First-principles data

formula, space group, case, functional, remark, result
InP, -, "substitutional Au on the In site (Au_In), net spin 2 μB at charge 0 and 1 μB at charge -1", HISS, the spin is unsure; such values missed their lab check, "relaxation energy (charge 0, from the geometry of charge -1) 0.17 eV; Huang Rhys factor (charge 0, from the geometry of charge -1) 13; effective phonon energy (charge 0, along the 0/-1 configuration coordinate) 11 meV; relaxation energy (charge -1, from the geometry of charge 0) 0.17 eV; Huang Rhys factor (charge -1, from the geometry of charge 0) 13; effective phonon energy (charge -1, along the 0/-1 configuration coordinate) 12 meV"
amorphous In-Zn oxide (In:Zn = 1:2), -, "Zn atom (bonded to 4 O; 3.14 Å from the defect) at interstitial H (charge -1; as a hydroxyl; nearest metals Zn at 2.5 Å, Zn at 2.5 Å, Zn at 2.7 Å, In at 2.9 Å and Zn at 3.1 Å)", HSE06 on r2SCAN geometries, "such values missed their lab check; a learned potential made the glass; it may ionize in a larger cell; metals trap two of the electrons, and in HSE06 such forms are almost never as stable as charge +1; includes a lasting rearrangement of the glass", quadrupole coupling C_Q of ⁶⁷Zn 39.0 MHz
gas-phase reaction AlHF2 → AlHF + F, -, -, CCSD(T)//PBE0-D3(BJ), not checked against measurements, bond dissociation enthalpy at 298 K 661.7 kJ/mol
solid Bi(iPr)3, -, "molecular crystal, space group Pc, 2 formula units per primitive cell", r2SCAN-D4//rev-vdW-DF2, the same calculation in rev-vdW-DF2 missed its lab check on differences between like compounds, static sublimation energy (no vibrations) 75.5 kJ/mol; sublimation enthalpy at 298 K (estimated as the static energy minus 2RT) 70.5 kJ/mol; D4 dispersion part of the static sublimation energy 51.7 kJ/mol
Re-doped Σ11 (332)[11̄0] symmetric tilt grain boundary in bcc Mo, -, "substituting for Mo 2.5 Å from the boundary plane, one solute atom per 0.93 nm²", r2SCAN meta-GGA, this method missed its lab check, segregation energy from a substitutional site in bulk Mo (negative if bound) -0.13 eV
a-Ga-Zn-O (cation ratio Ga:Zn = 5:1), -, "Ga atom (bonded to 4 O; 3.59 Å from the defect) at an O vacancy holding one H (charge +1; as H on metal; the missing O was bonded to 3 Ga; nearest metals Ga at 2.0 Å, Ga at 2.4 Å, Ga at 2.5 Å, Ga at 3.1 Å and Zn at 3.5 Å)", r2SCAN meta-GGA, "not checked against measurements; a learned potential made the glass; without the cell's charged background, about 0.2 eV higher per unit of positive charge; with the core hole its sign may differ", initial-state Ga 1s binding-energy shift (relative to its element's mean in the defect-free film) -0.59 eV; initial-state Ga 1s binding-energy shift (relative to the same atom without the defect) 0.01 eV
gaseous Ru(CO)3(NCMe), -, name: (acetonitrile)tricarbonylruthenium, ωB97M-V//ωB97X-D3(BJ), -, C 2p share of the extra electron's orbital in the relaxed anion 36 %; Ru 4d share of the extra electron's orbital in the relaxed anion 26 %; O 2p share of the extra electron's orbital in the relaxed anion 12 %; C 2s share of the extra electron's orbital in the relaxed anion 8 %; share of the extra electron's orbital in the relaxed anion that lies outside the free atoms' occupied shells 12 %; root-mean-square radius of the extra electron's orbital in the relaxed anion 2.3 Å
V_N near the SiO₂/Si₃N₄ interface, -, "6.2 Å into the amorphous Si3N4 from interface 2, at a site bonded to 3 Si", HISS, one site in one model; a metastable level in HSE06; includes a wider rearrangement of the stack; not converged with the cell's size; the same calculation in HSE06 missed its lab check, transition level above valence band of amorphous Si3N4 (+3/+2) 1.19 eV
ZnInGaO₄, "R3m, no. 160", substitutional Be on the Ga site (Be_Ga), DD-RSH-CAM, the host's gap may be too wide; this method missed its lab check, transition level above valence band (0/-1) 2.68 eV; transition level below conduction band (0/-1) 1.79 eV
amorphous In-Ga-Zn oxide (In:Ga:Zn = 5:1:6), -, "O atom (bonded to 2 In and 2 Zn; 3.41 Å from the defect) at an O vacancy (charge 0; the missing O was bonded to 1 In and 3 Zn; nearest metals In at 1.5 Å, Zn at 1.8 Å, Zn at 1.9 Å, Zn at 2.6 Å and Zn at 3.0 Å)", HSE06 on r2SCAN geometries, such values missed their lab check; a learned potential made the glass, quadrupole coupling C_Q of ¹⁷O 0.77 MHz
initially clean Si(100)-p(2×2) with buckled dimers after adsorption of 5.1 HBr molecules per nm², -, "reaction HBr(g) → HBr(surface, split or whole), 1.18 nm² cell", RPBE//r2SCAN+rVV10, "r2SCAN+rVV10 missed its lab check on metals; a rebuilt layer, which a real surface needn't reach", mean reaction energy (from zero up to this coverage) -1.68 eV; mean reaction energy (from 3.4 per nm² up to this coverage) -0.15 eV
the aqueous cleavage of the Si-N bond of Si(OH)3-NHSiF3 (a cluster model of silicon nitride) by HF with H3O⁺, -, "3 further explicit waters, etchant at 1 mol/L, its parts already together, an alternative to the lowest path found, associative path", r2SCAN-D4/SMD//B3LYP-D4, this method missed its lab check; ωB97M-V's Si-N barriers are far below those from measured etch rates, Gibbs energy barrier at 25 °C (largest rise from the reactants or any minimum reached first) 53.8 kJ/mol
gaseous ZrCp2Cl2⁺, -, "doublet, cation of: dichlorobis(cyclopentadienyl)zirconium", ωB97X-D3(BJ), -, Hirshfeld charge on the Zr atom 0.49 e; least positive Hirshfeld charge on one cyclopentadienyl ligand 0.35 e; most positive Hirshfeld charge on one cyclopentadienyl ligand 0.47 e; Hirshfeld charge on each Cl atom -0.16 e; Hirshfeld spin population on the Zr atom 0.01; lowest Hirshfeld spin population on one cyclopentadienyl ligand 0.32
gaseous HfCpMe2⁻, -, anion of: (cyclopentadienyl)dimethylhafnium, ωB97M-V//ωB97X-D3(BJ), -, ground-state spin multiplicity 1
AlN, -, "substitutional H on the N site (H_N), neutral, H relaxed off the site, like an interstitial beside a vacancy", HSE06 hybrid DFT, -, distance from H to N (the 3rd to 4th nearest N among the neighbors of H and of its starting site) 2.31 Å; stretching force constant between H and N (the 3rd to 4th nearest N among the neighbors of H and of its starting site) 2.9 eV/Å²; distance from H to Al (the 4th to 5th nearest Al among the neighbors of H and of its starting site) 3.23 Å; stretching force constant between H and Al (the 4th to 5th nearest Al among the neighbors of H and of its starting site) -0.1 eV/Å²
the gas-phase dissociative electron attachment e⁻ + pyrimidine → C4H3N2 (SMILES [c]1cncnc1) + H⁻, -, -, CCSD(T)//ωB97X-D3(BJ), not checked against measurements, thermochemical threshold energy at 0 K 4.14 eV
"Ni_Al in RhAl(110) (Al/Rh-terminated, site depth 4.3 Å)", -, -, rev-vdW-DF2, this method missed its lab check on pure metals, "substitution energy (Ni taken from ferromagnetic solid Ni, Al returned to solid Al) 2.18 eV"
H elimination from cyclo[CH₂CH₂CHCHCH]* on Ir(111) to give CpH* + H*, -, -, r2SCAN+rVV10//rev-vdW-DF2, not checked against measurements, reaction energy (each species adsorbed separately) -0.65 eV
"sphalerite-type AlN with Mg and Ti occupying 16.7% and 16.7% of the cation sublattice, respectively", -, "stress-free, one quasi-random Al32Mg8Ti8N48 cell", r2SCAN meta-GGA, not checked against measurements, lattice constant a 4.460 Å
SiO₂(101) surface in the α-cristobalite phase with a silanol number of 4.9 OH/nm² (single silanols), -, "etch step (*O)3SiF + CH3F(g) → (*O)2SiF2 + *OCH3 (CH3F breaking the Si-O back bond), 1.63 nm² cell", transition-state theory on r2SCAN+rVV10, this method missed its lab check on barriers, "log10 of the rate of crossing the barrier in s⁻¹ (from the gas at 1 Torr, per free site, 25 °C) -36.8; log10 of the rate of crossing the barrier in s⁻¹ (from the gas at 1 Torr, per free site, 250 °C) -20.1; log10 of the rate of crossing the barrier in s⁻¹ (from the gas at 1 Torr, per free site, 600 °C) -11.0; log10 of the rate constant of crossing the barrier in s⁻¹ (from the adsorbed state, 25 °C) -33.7; log10 of the rate constant of crossing the barrier in s⁻¹ (from the adsorbed state, 250 °C) -14.3; log10 of the rate constant of crossing the barrier in s⁻¹ (from the adsorbed state, 600 °C) -3.8"
short-circuited SrRuO₃/BaTiO₃/SrRuO₃ (001) capacitor with a tetragonal P4mm film and SrO-terminated electrodes, -, "25 cation planes thick, ending in TiO2, cubic perovskite SrRuO3 strained to fit the film, abrupt single-domain model", spin-polarized r2SCAN+rVV10 on geometries relaxed without spin, "the same calculation in HSE06 missed its lab check; a band edge is near the Fermi level in r2SCAN+rVV10, so carriers may spill into the film", electron barrier (interface that the polarization points away from) 1.13 eV; electron barrier (interface that the polarization points toward) 0.20 eV; hole barrier (interface that the polarization points away from) 1.08 eV; hole barrier (interface that the polarization points toward) 2.01 eV
"C₂H₂/α-Al₂O₃(0001) adsorption system, bare surface", -, "coverage 0.73 per nm², intact", HSE06-D3//r2SCAN+rVV10, -, adsorption energy (negative if bound) -1.19 eV
dissociation of adsorbed AlH₂(CH₃) into AlH(CH₃)* and H* on Al-terminated RuAl(100), -, -, rev-vdW-DF2, the saddle has no imaginary mode on a rigid slab, Al-H distance in the transition state (breaking bond) 3.57 Å; net Bader charge on the adsorbate in the transition state -0.51 e; zero-point correction to the forward barrier -0.08 eV
"bare ruthenium(0001) versus amorphous SiO₂, OH coverage 4.1 nm⁻²", -, "initial uptake of bis(ethylcyclopentadienyl)ruthenium after the inhibitor butanoic acid (100 Pa; a layer with a one-molecule gap in each cell wherever it stays), precursor at 10 Pa", transition-state theory on rev-vdW-DF2//r2SCAN+rVV10 (no better than guessing on published processes), "this method missed its lab check on sticking probabilities; first steps on ideal surfaces, not a film's selectivity; one patch of a glass that a learned potential made; the slab has a lower form; this approach missed its lab check on selectivity; uptake on Ru(0001) is rough; uptake on SiO2 is rough", log10 of the uptake rate on Ru(0001) over that on SiO2 (150 °C) -3.9
clean tungsten (110) surface, -, "tetrakis(tert-butoxo)hafnium adsorbed on a full inhibitor layer of butylphosphonic acid (bound by BuPO3H2 → PC4H10O3* + ½ H2; 5.4 per nm²), less one molecule per cell,, 1.48 nm² cell", transition-state theory on r2SCAN+rVV10, not checked against measurements; the reference layer relaxed to a lower form; with estimated vibrations, log10 of the rate constant of molecular desorption in s⁻¹ (150 °C) 11.9
the aqueous cleavage of the Si-O bond of Si(OH)3-OSiH3 (a cluster model of SiO2) by H2F3⁻, -, "3 further explicit waters, etchant at 1 mol/L, associative path", ωB97M-V/SMD//B3LYP-D4, this method missed its lab check, "Gibbs energy of the third intermediate relative to the separated reactants (adduct, 25 °C) 37.2 kJ/mol; Gibbs energy of the product complex relative to the separated reactants (25 °C) 10.6 kJ/mol"
the reaction CH2NH* → CH2N* + H* on Si/Ti-terminated C54-TiSi2(131) (axes a < b < c), -, -, RPBE//rev-vdW-DF2, not checked against measurements, reaction energy (each species adsorbed separately) -0.10 eV
Ru, P63/mmc, "under a constant hydrostatic pressure of 4 GPa, in tension along [0001], other stresses relaxed, stress and strain counted from the hydrostatic state", DFT (PBEsol), not checked against measurements; in r2SCAN an instability sets in before the peak, ideal tensile strength (first peak of the true stress) 57.8 GPa; engineering tensile strain at the peak stress 17.5 %
gas-phase dissociative ionization e⁻ + SiH3(OtBu) → SiH2(OtBu) + H⁺ + 2 e⁻, -, -, ωB97M-V//ωB97X-D3(BJ), not checked against measurements, thermochemical threshold energy at 0 K 17.39 eV
tetragonal (P42/nmc) ZrO2 with Zn on 9.38% of the cation sites and compensating vacancies on 4.69% of the O sites, -, "stress-free, one quasi-random Zr29Zn3O61 cell", r2SCAN+rVV10, "not checked against measurements; the tetragonal cell is distorted, and is tetragonal only on average", mean optical permittivity 4.93
gaseous ScF3, -, -, PBE0-D3(BJ), -, Sc-F distance (centre to ligand) 1.838 Å; intrinsic atomic orbital charge on the central Sc 1.68 e; Bader charge on the central Sc 2.20 e
phosphorus-doped oxide (PSG) with 1 P per 8 Si (Si₃₂P₄O₇₄ cell), -, one Ne atom, r2SCAN+rVV10, not checked against measurements; the glass is a bond-switching model, "solution energy at the lowest site (from the free gas, negative if bound, median over 5 cells) -0.16 eV; solution energy at the lowest site with zero-point energy (from the free gas, negative if bound, median over 5 cells) -0.15 eV"